First-principles data

a-SiO2 (4.1 OH/nm²), O atom (in a molecule with no bond to the surface; bonded to C and Si; accepting an H bond from O; one of 2 alike) of intact adsorbed SiPh(OMe)3, adsorption density 0.69 nm⁻²
functional: r2SCAN+rVV10
remark: one small patch, and a learned potential made the glass; the surface is metastable, as it has a lower form
bond length O-C: 1.43 Å
bond length O-Si: 1.65 Å
hydrogen-bond length from H to its acceptor (accepted from O): 1.71 Å
height above the adsorbate-free surface's top heavy atom: 0.3 Å

surface-fluorinated (-111)-oriented monoclinic HfO2 (fluorine areal density 18.3 nm⁻²), O atom (bonded to C, and to Hf of the surface; accepting an H bond from O) of intact adsorbed hexafluoroacetylacetone (enol), adsorption density 0.76 nm⁻²
functional: r2SCAN+rVV10
remark: the surface is metastable, as it has a lower form; a bond of the surface opens
bond length O-C: 1.25 Å
bond length O-Hf (to the surface): 2.29 Å
hydrogen-bond length from H to its acceptor (accepted from O): 2.29 Å
height above the adsorbate-free surface's top heavy atom: 0.1 Å

Si(100)-(2×1), with one Cl on each dimer atom, O atom (in C4H10AlO; bonded to C and Al) of reacted AlMe2(OiPr) (split into C4H10AlClO (with Cl from the slab, with no bond to the surface) and CH3 (on Si)), coverage 0.85 per nm²
functional: r2SCAN+rVV10
remark: other products may be lower
bond length O-C: 1.42 Å
bond length O-Al: 1.68 Å
height above the adsorbate-free surface's top heavy atom: 2.9 Å

bare, unpassivated (110) RuAl, O atom (bonded to C, and to Al of the surface) of intact adsorbed COS, adsorption density 1.00 nm⁻²
functional: r2SCAN+rVV10
remark: at best metastable, as a reacted form is lower
bond length O-C: 1.31 Å
bond length O-Al (to the surface): 1.92 Å
height above the adsorbate-free surface's top heavy atom: 1.9 Å

bare Ru(0001), O atom (bonded to C, and to Ru of the surface; accepting an H bond from O) of intact adsorbed acetylacetone (enol), coverage 0.99 per nm²
functional: r2SCAN+rVV10
bond length O-C: 1.33 Å
bond length O-Ru (to the surface): 2.11 Å
hydrogen-bond length from H to its acceptor (accepted from O): 1.58 Å
height above the adsorbate-free surface's top heavy atom: 2.1 Å